Simulation summary

According to r²SCAN+D3(BJ)-ATM, Ti3SiC [Pnma] has a mean density of states in a window of roughly ±0.4 eV centred on EF of 0.568 states/eV per atom.
According to DFT (PBEsol), a neutral missing iridium atom in tetragonal IrRuCaSi2 [I-4m2] (25-atom cell) has a mean density of states in a window of roughly ±0.4 eV centred on EF of 0.491 states/eV per atom.
At the r²SCAN+SOC level, a zinc substitutional on magnesium (site 2 of 3) in tetragonal ordered BaMg2In0.5Ga1.5 [P-4m2] (1 in 16) shows a mean density of states in a window of roughly ±0.4 eV centred on EF of 0.566 states/eV per atom.
At the DFT (PBEsol) level, a neutral lanthanum-on-silver antisite in tetragonal Ag2La4O [I4/mmm] (35-atom cell) shows a mean density of states in a window of roughly ±0.4 eV centred on EF of 0.905 states/eV per atom.
According to rev-vdW-DF2, Ca2TiRh4As3 [P-4m2] has a mean density of states in a window of roughly ±0.4 eV centred on EF of 0.607 states/eV per atom.
At the r2SCAN meta-GGA level, a copper substitutional on palladium (next to 4 Ag and 8 Pd) in tetragonal AgAuPd6 [P4/mmm] (1 in 24) shows a mean density of states in a window of roughly ±0.4 eV centred on EF of 1.037 states/eV per atom.
At the DFT (PBEsol) level, cubic Hf2C [Fd-3m] shows a mean density of states in a window of roughly ±0.4 eV centred on EF of 0.386 states/eV per atom.
At the DFT-LDA level, Cr substituting for Mn in MnAl12 [Im-3] (1 in 4) shows a mean density of states in a window of roughly ±0.4 eV centred on EF of 0.321 states/eV per atom.
At the SOGGA level, a tin substitutional on bismuth in monoclinic BiPd4Pt [C2/m] (1 in 6) shows a mean density of states in a window of roughly ±0.4 eV centred on EF of 0.834 states/eV per atom.
At the DFT (PBEsol) level, a neutral native zinc interstitial in hexagonal GaZnBa [P-6m2] (24-atom cell) shows a mean density of states in a window of roughly ±0.4 eV centred on EF of 0.766 states/eV per atom.
According to HISS, a neutral missing scandium atom in cubic AgIrSc2 [Fm-3m] (32-atom cell) has a mean density of states in a window of roughly ±0.4 eV centred on EF of 0.448 states/eV per atom.
At the DFT (PBEsol) level, a tin substitutional on aluminum in monoclinic BiAlS2 [C2/m] (1 in 8) shows a mean density of states in a window of roughly ±0.4 eV centred on EF of 0.137 states/eV per atom.
At the DFT (PBEsol) level, a ruthenium substitutional on iridium (next to 6 Ir, 4 Mg and 4 Zr) in tetragonal Ir3Zr2Mg [P4/mmm] (1 in 12) shows a mean density of states in a window of roughly ±0.4 eV centred on EF of 0.492 states/eV per atom.
At the TM level, a neutral missing gold atom (4-fold site) in rhombohedral Au4GeP10 [R3m] (30-atom cell) shows a mean density of states in a window of roughly ±0.4 eV centred on EF of 0.197 states/eV per atom.
According to DFT (PBEsol), rhombohedral Ga2PdRhSc4 [R-3m] has a mean density of states in a window of roughly ±0.4 eV centred on EF of 0.649 states/eV per atom.
At the r2SCAN meta-GGA level, a copper substitutional on cobalt in cubic CoMoNbTi [F-43m] (1 in 8) (remark: doubtful) shows a mean density of states in a window of roughly ±0.4 eV centred on EF of 0.567 states/eV per atom, a DOS spin polarization near EF of 17.69 %, a net spin magnetic moment per cell of 3.921 Bohr magnetons and a maximum local spin moment of 1.143 Bohr magnetons.
At the r2SCAN meta-GGA level, orthorhombic Al5Ru6W [Cmmm] shows a mean density of states in a window of roughly ±0.4 eV centred on EF of 0.508 states/eV per atom.
At the r2SCAN meta-GGA level, a neutral Ni vacancy in YNi2Ga [P63/mmc] (32-atom cell) shows a mean density of states in a window of roughly ±0.4 eV centred on EF of 0.588 states/eV per atom.
According to r²SCAN+D3(BJ), a neutral tin-on-tellurium antisite in trigonal tin ditelluride (SnTe2) [P-3m1] (27-atom cell) has a mean density of states in a window of roughly ±0.4 eV centred on EF of 0.523 states/eV per atom.
According to DFT (PBEsol), tetragonal Ga2Ni5Co [I4/mmm] has a mean density of states in a window of roughly ±0.4 eV centred on EF of 1.082 states/eV per atom, a DOS spin polarization near EF of -46.03 %, a shear modulus (VRH average) of 81.82 GPa, a VRH-averaged elastic modulus E of 216.8 GPa, a maximum local spin moment of 1.245 Bohr magnetons and a magnetocrystalline anisotropy energy (positive for an easy axis) of 0.085 meV atom⁻¹.
At the HSE06 hybrid DFT level, a palladium substitutional on cobalt in orthorhombic CoTi3 [Cmcm] (1 in 6) (remark: doubtful: the cell isn't fully relaxed) shows a mean density of states in a window of roughly ±0.4 eV centred on EF of 0.791 states/eV per atom.
According to vdW-DF2, a neutral La vacancy (site 2 of 2) in La3TiPd12 [P4/mmm] (32-atom cell) has a mean density of states in a window of roughly ±0.4 eV centred on EF of 0.491 states/eV per atom.
At the DFT (PBEsol) level, monoclinic Cu3Pt4Cr [C2/m] shows a mean density of states in a window of roughly ±0.4 eV centred on EF of 0.755 states/eV per atom and a maximum local spin moment of 2.407 Bohr magnetons.
According to DFT-LDA, orthorhombic Ni6MgAs2P2 [Amm2] has a mean density of states in a window of roughly ±0.4 eV centred on EF of 0.555 states/eV per atom.
According to DFT (PBEsol), orthorhombic Al4IrCo3 [Pmmm] has a mean density of states in a window of roughly ±0.4 eV centred on EF of 0.441 states/eV per atom, a shear modulus (VRH average) of 120.9 GPa, a VRH-averaged elastic modulus E of 303.4 GPa, a ν_VRH of 0.255, a polycrystalline longitudinal sound velocity of 6.636 km s⁻¹ and a transverse acoustic velocity vT in polycrystalline form of 3.808 km s⁻¹.
At the HSEsol level, rhombohedral Sn2Si4CGe5 [R3] shows a mean density of states in a window of roughly ±0.4 eV centred on EF of 0.049 states/eV per atom.
According to DFT-LDA, a neutral missing phosphorus atom (site 1 of 2) in monoclinic Y8P3S4 [C2/m] (30-atom cell) has a mean density of states in a window of roughly ±0.4 eV centred on EF of 0.427 states/eV per atom.
According to r2SCAN meta-GGA, a neutral missing ruthenium atom (8-fold site) in rhombohedral Al3Ni2CoRu2 [R3m] (32-atom cell) has a mean density of states in a window of roughly ±0.4 eV centred on EF of 0.468 states/eV per atom, a DOS spin polarization near EF of -26.92 %, a net spin magnetic moment per cell of 11.22 Bohr magnetons and a maximum local spin moment of 2.186 Bohr magnetons.
At the HSE06 hybrid DFT level, a neutral missing lanthanum atom in rhombohedral Al4Pd2RuLa [R-3m] (32-atom cell) shows a mean density of states in a window of roughly ±0.4 eV centred on EF of 0.288 states/eV per atom.
At the r²SCAN-L level, orthorhombic AlInScAg [Pmmm] shows a mean density of states in a window of roughly ±0.4 eV centred on EF of 0.527 states/eV per atom.
According to DFT (PBEsol), Ge substituting for As in Nb3AsTe3 [P63/m] (1 in 6) has a mean density of states in a window of roughly ±0.4 eV centred on EF of 0.425 states/eV per atom.
At the HISS level, a neutral Ti vacancy in Ti3Ga2N [P4132] (24-atom cell) shows a mean density of states in a window of roughly ±0.4 eV centred on EF of 0.340 states/eV per atom.